PBEsol run on fluorite-type PtIn₂, [110]–[001] shear strain: +3% (remark: without LO-TO splitting) finished: highest zone-center phonon frequency = 143 cm-1
HISS run on CsCl₂ (cesium chloride) [C2/m] (remark: without LO-TO splitting) finished: highest zone-center phonon frequency = 494 cm-1
PBEsol run on Hf₂N₂Se [P6₃/mmc], biaxially strained by +1.5% in the (0001) plane, cell otherwise fixed (remark: without LO-TO splitting) finished: highest zone-center phonon frequency = 626 cm-1
r²SCAN+D3(BJ) run on Ge2STeSe2 [Cm] (remark: without LO-TO splitting) finished: highest zone-center phonon frequency = 396 cm-1
PBEsol run on LiRbHgTe (lithium rubidium mercury telluride) [F4̄3m] (remark: without LO-TO splitting) finished: highest zone-center phonon frequency = 123 cm-1
sX-LDA run on CuAu-ordered CuAlSe2 [P-4m2], +1.6% uniaxial strain along [110] (remark: without LO-TO splitting) finished: highest zone-center phonon frequency = 379 cm-1
MACE-MPA-0 (machine-learned potential) run on HfSn3Zr4N2 [Fmmm] (remark: without LO-TO splitting) finished: highest zone-center phonon frequency = 653 cm-1
r2SCAN run on CdSnS₂ (cadmium tin sulfide) [R3̄m], constrained to the PbSnS₂ lattice (remark: without LO-TO splitting) finished: highest zone-center phonon frequency = 210 cm-1
PBEsol run on intermetallic Ti₆PdIn [Pm3̄] (remark: without LO-TO splitting) finished: highest zone-center phonon frequency = 306 cm-1
rVV10 run on HgAlSF [P3m1] (remark: without LO-TO splitting) finished: highest zone-center phonon frequency = 816 cm-1
HSE06 run on ZnGaAlS₂O₂ [C2], +2% equibiaxial strain in (001) (remark: without LO-TO splitting) finished: highest zone-center phonon frequency = 690 cm-1
HSE06 run on intermetallic ScCu₄ZnAl₂ [P4/mmm] (remark: without LO-TO splitting) finished: highest zone-center phonon frequency = 298 cm-1
PBEsol run on ordered IrGa₀.₅Al₀.₅ [P4/mmm] (remark: without LO-TO splitting) finished: highest zone-center phonon frequency = 370 cm-1
HSE06 run on intermetallic Sc₃Pd₂Ru [P4/mmm] (remark: without LO-TO splitting) finished: highest zone-center phonon frequency = 326 cm-1
PET-OMat-S (machine-learned potential) run on orthorhombic PtGe, +1.5% equibiaxial strain in (001) (remark: without LO-TO splitting) finished: highest zone-center phonon frequency = 234 cm-1
HSE06 run on Mg2Zn2S3Te [R3m], -0.75% biaxial strain in the (0001) plane (remark: without LO-TO splitting) finished: highest zone-center phonon frequency = 398 cm-1
PBEsol run on intermetallic Ca₂Pd₃Sn₂ [R3m] (remark: without LO-TO splitting) finished: highest zone-center phonon frequency = 241 cm-1
PBEsol run on AlHBr [C2/m], constrained to the InHBr lattice (remark: without LO-TO splitting) finished: highest zone-center phonon frequency = 4148 cm-1
PBEsol run on intermetallic CaLaPdZn₂ [Imm2], -1.2% equibiaxial strain in (100) (remark: without LO-TO splitting) finished: highest zone-center phonon frequency = 246 cm-1
PBEsol run on D019 WCo₃, -3% equibiaxial strain in (0001) (remark: without LO-TO splitting) finished: highest zone-center phonon frequency = 350 cm-1
PBEsol run on intermetallic Ti₂WIn [P4/mmm], +1% [110] uniaxial strain (remark: without LO-TO splitting) finished: highest zone-center phonon frequency = 287 cm-1
r2SCAN run on ordered Sn₀.₃Si₀.₇ [I4̄m2] (remark: without LO-TO splitting) finished: highest zone-center phonon frequency = 466 cm-1
PBEsol run on intermetallic ZrMn₂ [I4/mmm], constrained to the VMn₂ lattice (remark: without LO-TO splitting) finished: highest zone-center phonon frequency = 344 cm-1
r2SCAN run on K2TeBr3Cl3 [Cm] (remark: without LO-TO splitting) finished: highest zone-center phonon frequency = 259 cm-1